MgZrO₃ (R3̄), free carriers (electrons) by r²SCAN + spin-orbit coupling => Seebeck coefficient at 900 K and a carrier concentration of 1e+18 cm⁻³ -853 μV/K, Seebeck coefficient at 900 K and a carrier concentration of 1e+19 cm⁻³ -655 μV/K, Seebeck coefficient at 900 K and a carrier concentration of 1e+20 cm⁻³ -456 μV/K, Seebeck coefficient at 900 K and a carrier concentration of 1e+21 cm⁻³ -256 μV/K
orthorhombic YF₃ (Pnma), p-type conduction by HSE06 + spin-orbit coupling (remark: The holes are so heavy that they may hop rather than move in bands, which the calculation assumes) => Seebeck coefficient at 900 K and a carrier concentration of 1e+18 cm⁻³ 922 μV/K, Seebeck coefficient at 900 K and a carrier concentration of 1e+19 cm⁻³ 723 μV/K, Seebeck coefficient at 900 K and a carrier concentration of 1e+20 cm⁻³ 525 μV/K, Seebeck coefficient at 900 K and a carrier concentration of 1e+21 cm⁻³ 327 μV/K
Sr2LaGaO5 (Fmmm), electrons by r²SCAN + spin-orbit coupling => Seebeck coefficient at 900 K and a carrier concentration of 1e+18 cm⁻³ -743 μV/K, Seebeck coefficient at 900 K and a carrier concentration of 1e+19 cm⁻³ -544 μV/K, Seebeck coefficient at 900 K and a carrier concentration of 1e+20 cm⁻³ -346 μV/K, Seebeck coefficient at 900 K and a carrier concentration of 1e+21 cm⁻³ -146 μV/K
La₃Cu₃Sb₄ (I4̄3d), p-type conduction by HSE06 + spin-orbit coupling => Seebeck coefficient at 900 K and a carrier concentration of 1e+18 cm⁻³ -99 μV/K, Seebeck coefficient at 900 K and a carrier concentration of 1e+19 cm⁻³ 87 μV/K, Seebeck coefficient at 900 K and a carrier concentration of 1e+20 cm⁻³ 265 μV/K, Seebeck coefficient at 900 K and a carrier concentration of 1e+21 cm⁻³ 104 μV/K
stannite Cu₂CdSnS₄ (I4̄2m), p-type conduction by r²SCAN + spin-orbit coupling (remark: The undoped crystal's own electrons and holes change the coefficient by 10 μV/K or more up to 10¹⁸ per cm³ at 300 K, up to 10¹⁹ at 600 K and up to 10²⁰ at 900 K, and the second set's often at heavier doping and lower temperature too. Those values, of which some even have their sign reversed, hang on the gap, and on giving electrons and holes the same relaxation time. r2SCAN usually makes a gap too narrow. HSE06 gives these bands a gap of 1.07 eV) => Seebeck coefficient at 900 K and a carrier concentration of 1e+18 cm⁻³ -97 μV/K, Seebeck coefficient at 900 K and a carrier concentration of 1e+19 cm⁻³ 12 μV/K, Seebeck coefficient at 900 K and a carrier concentration of 1e+20 cm⁻³ 328 μV/K, Seebeck coefficient at 900 K and a carrier concentration of 1e+21 cm⁻³ 177 μV/K
rhombohedral Ca3SiO5 (R3m), holes by r²SCAN + spin-orbit coupling => Seebeck coefficient at 900 K and a carrier concentration of 1e+18 cm⁻³ 745 μV/K, Seebeck coefficient at 900 K and a carrier concentration of 1e+19 cm⁻³ 546 μV/K, Seebeck coefficient at 900 K and a carrier concentration of 1e+20 cm⁻³ 347 μV/K, Seebeck coefficient at 900 K and a carrier concentration of 1e+21 cm⁻³ 136 μV/K
2H-SiC, free carriers (electrons) by HSE06 + spin-orbit coupling => Seebeck coefficient at 900 K and a carrier concentration of 1e+18 cm⁻³ -562 μV/K, Seebeck coefficient at 900 K and a carrier concentration of 1e+19 cm⁻³ -365 μV/K, Seebeck coefficient at 900 K and a carrier concentration of 1e+20 cm⁻³ -179 μV/K
BaCa(BO₃)F (Cm), p-type conduction by r²SCAN + spin-orbit coupling => Seebeck coefficient at 900 K and a carrier concentration of 1e+18 cm⁻³ 736 μV/K, Seebeck coefficient at 900 K and a carrier concentration of 1e+19 cm⁻³ 537 μV/K, Seebeck coefficient at 900 K and a carrier concentration of 1e+20 cm⁻³ 338 μV/K, Seebeck coefficient at 900 K and a carrier concentration of 1e+21 cm⁻³ 130 μV/K
rutile TiO2 (P42/mnm), electrons by HSE06 + spin-orbit coupling => Seebeck coefficient at 900 K and a carrier concentration of 1e+18 cm⁻³ -857 μV/K, Seebeck coefficient at 900 K and a carrier concentration of 1e+19 cm⁻³ -659 μV/K, Seebeck coefficient at 900 K and a carrier concentration of 1e+20 cm⁻³ -461 μV/K, Seebeck coefficient at 900 K and a carrier concentration of 1e+21 cm⁻³ -265 μV/K
ordered Mg₀.₅Cd₀.₅S (Cm), free carriers (electrons) by r²SCAN + spin-orbit coupling => Seebeck coefficient at 900 K and a carrier concentration of 1e+18 cm⁻³ -457 μV/K, Seebeck coefficient at 900 K and a carrier concentration of 1e+19 cm⁻³ -263 μV/K, Seebeck coefficient at 900 K and a carrier concentration of 1e+20 cm⁻³ -102 μV/K
KTlO (C2/m), holes by r²SCAN + spin-orbit coupling => Seebeck coefficient at 900 K and a carrier concentration of 1e+18 cm⁻³ 763 μV/K, Seebeck coefficient at 900 K and a carrier concentration of 1e+19 cm⁻³ 568 μV/K, Seebeck coefficient at 900 K and a carrier concentration of 1e+20 cm⁻³ 370 μV/K, Seebeck coefficient at 900 K and a carrier concentration of 1e+21 cm⁻³ 178 μV/K
HfRhBi (F-43m), holes by HSE06 + spin-orbit coupling => Seebeck coefficient at 900 K and a carrier concentration of 1e+18 cm⁻³ 383 μV/K, Seebeck coefficient at 900 K and a carrier concentration of 1e+19 cm⁻³ 447 μV/K, Seebeck coefficient at 900 K and a carrier concentration of 1e+20 cm⁻³ 259 μV/K, Seebeck coefficient at 900 K and a carrier concentration of 1e+21 cm⁻³ 107 μV/K